{"compound": "zinc gallium tin arsenide (ZnGaSnAs3)", "space_group": "Imm2", "method": "DFT-HSE06", "electron band mass [m₀]": 0.04}